DFT results

an O vacancy near the interface of HfO2 on Si(001), 1.1 Å into the amorphous HfO2 from interface 1, the upper (001) face of Si against HfO2, total charge 0, reaction: the O vacancy + H2 → 2 H on its cations / HSE06 + transition-state theory with a kT/h prefactor (remark: one path at one site in one model; the bonds that change differ from those named; an end point may not be fully relaxed; more than one step, with one saddle converged; the path dips below its end; not checked against measurements) / common logarithm of the zero-point-corrected back-reaction rate in s⁻¹ at 125 °C: 0.3 / common logarithm of the zero-point-corrected back-reaction rate in s⁻¹ at 400 °C: 5.7
reaction Rh(Cp)* → Rh(cyclo[CCHCHCHCH])* + H* on Si-terminated MnP-type RhSi(011) (axes b < a < c) precovered with 15.2 Si per nm², in-plane cell area 1.58 nm² / harmonic transition-state theory on optB88-vdW//rev-vdW-DF2 (remark: the same calculation in rev-vdW-DF2 missed its lab check on clean surfaces' barriers; the surface itself rearranges) / base-10 logarithm of the forward reaction rate constant in s⁻¹ at 200 °C: -1.0 / base-10 logarithm of the forward reaction rate constant in s⁻¹ at 300 °C: 1.3 / base-10 logarithm of the forward reaction rate constant in s⁻¹ at 400 °C: 3.0